First-principles data

Q: What does PBE0-D3(BJ)//ωB97X-D3(BJ) give for the gas-phase ion-pair formation e⁻ + NiCl2(NCMe) → NiCl(NCMe)⁺ + Cl⁻ + e⁻ (NCMe: acetonitrile) (remark: not checked against measurements)?
A: The thermochemical threshold energy at 0 K is 7.10 eV.